Simulation summary

(10-10) SnPtU surface (P-62m, #189), 6.3 Å film by BLYP+SOC (remark: doubtful: it includes the strain energy of another functional's geometry) → surface formation energy 0.6 J/m2
Rb4HCl3 (Cmmm, #65), S dopant on a Cl site (site 1 of 2), 1 in 12 by r2SCAN → unit-cell edge length a 9.156 angstrom, cell parameter along the b axis 13.04 angstrom, cell length c 4.644 angstrom, mean dopant–neighbour distance over the 6 closest atoms 3.386 angstrom, relative change in volume per atom 0.529 %
(10-11) Sn6V6Hf surface (P6/mmm, #191), 12.4 Å film by PET-MAD-S 1.6 (machine-learned potential) → surface formation energy 1.6 J/m2
Au6Mg (P4/mmm, #123), Ag dopant on an Au site (8-fold site), 1 in 24 by HSE06 → substitutional energy 0.0 eV
Y2ScTe2 (P4/mbm), (101) surface, 12.4 Å film by PBEsol → work function Φ 3.4 eV
(100) LiCl2 surface (P-1, #2), 17.5 Å film by HSE06 → theoretical E_g 4.2 eV
Ca3IrIn3Ge2 (P-62m) by r2SCAN → E_f -0.6 eV per atom
(010) PdRbCsS2 surface (Imm2, #44), 11.0 Å film by PBEsol → surface formation energy 0.5 J/m2
Hf2VN2 (C2/m) by PBEsol → S-wave velocity of the polycrystalline material 3.494 km s⁻¹, Debye temperature derived from elastic moduli 500.2 K
Sr2H3NO6 (P-62m, #189), P dopant on a N site, 16.7% P by HSE06 → unit-cell edge length a 6.668 angstrom, cell length c 3.573 angstrom, mean dopant–neighbour distance over the 3 closest atoms 1.469 angstrom, relative change in volume per atom 1.147 %
AgRb2AsS4 (P-1, #2) by B3LYP → theoretical largest spacing between adjacent energy levels near the Fermi level 3.067 eV, theoretical HOMO-LUMO gap 3.067 eV
Zn3AgPt12 (P4/mmm, #123), neutral Ag-on-Pt antisite defect (site 3 of 5), 32-atom cell by r2SCAN → density of states within about 0.4 eV of the Fermi energy 0.721 states/eV per atom
(001) χ-Fe5C2 surface, 4.9 Å film by PBEsol+DMFT → maximum PM-phase persistent d-shell moment 2.327 μB, maximum equal-time d-shell moment 2.645 μB
GaInTe2 (P3m1, #156) by HSE06+D3 → unit-cell edge length a 4.192 angstrom, cell length c 35.46 angstrom
RuCo3La2Ge4 (C222, #21), Al dopant on a Co site (site 2 of 3), 1 in 9 by r2SCAN → substitutional energy 0.1 eV
ZnN2F2 (C2/m, #12), C dopant on a N site, 1 in 14 by rev-vdW-DF2 → net spin magnetisation per cell 1 μB, largest local magnetic moment (spin contribution) 0.324 μB
Hf4IrAu (P4/mmm) by SevenNet-0 (machine-learned potential) → bulk modulus B_0 135 GPa
Ga5AlAg8 (Pm, #6) by HSE06 → density of states within about 0.4 eV of the Fermi energy 0.255 states/eV per atom, mixing enthalpy with respect to R3m Ag4Al3 and R3m Ag4Ga3 1.533 meV/atom
AlTaTiN (P-6m2, #187) by r2SCAN → density of states within about 0.4 eV of the Fermi energy 0.415 states/eV per atom
TaTi2C3 (P-3m1) by r2SCAN+SOC → density of states within about 0.2 eV of the Fermi energy 0.243 states/eV per atom
InGaSeTe (P63mc), sheet, 1 layer by r2SCAN+rVV10 → theoretical E_g 2.1 eV
InAgAu (P3m1, #156), neutral Au vacancy defect (site 2 of 4), 48-atom cell by r2SCAN → mean radial shift ⟨Δr⟩ of the defect's first neighbours (negative if inward) -0.059 angstrom, maximum host-atom displacement 0.144 angstrom
Ru4SeCl9Br2 (Pmm2, #25), far pair by rev-vdW-DF2 → density of states within about 0.4 eV of the Fermi energy 0.670 states/eV per atom
ZnAgCuBr4 (P222, #16) by HLE17 → harmonic mean of the directional hole effective masses 1.630 m0
Ca2AgAl7 (P4mm), Li substituting for Ag, 1 in 4 by r2SCAN+SOC → density of states within about 0.4 eV of the Fermi energy 0.232 states/eV per atom
Ir3Ti4, (10-10)-oriented slab, about 13 Å thick, with Nb for the outermost Ti by r2SCAN → work function Φ 3.8 eV
MgLaNiAl (Cmc21), (110) surface, 4.0 Å film by HISS+SOC → work function Φ 3.4 eV
beta-magnesium molybdate, Ga dopant on a Mg site (site 2 of 2), 25% Ga by HISS (remark: doubtful: differences from other cells or methods may come from unequal k-meshes, smearings or other settings) → largest local magnetic moment (spin contribution) 0.482 μB
GaAlPSb (Pm), neutral Sb-on-P antisite (site 3 of 3), 24-atom cell by HSE06 → theoretical largest spacing between adjacent energy levels near the Fermi level 0.630 eV, theoretical HOMO-LUMO gap 0.630 eV
Zn5MgS5Se (Pm, #6), neutral S vacancy defect (site 5 of 5), 24-atom cell by LDA → theoretical largest spacing between adjacent energy levels near the Fermi level 1.593 eV, theoretical HOMO-LUMO gap 1.593 eV
(010) Ga2In3P2As3 surface (Cm, #8), 6.2 Å film by LDA (remark: doubtful: it includes the strain energy of another functional's geometry) → surface formation energy 0.8 J/m2
Cd2HgTe3 (Pmn21), (100) surface, 4.6 Å film by optB88-vdW (remark: doubtful: it includes the strain energy of another functional's geometry) → surface formation energy 0.3 J/m2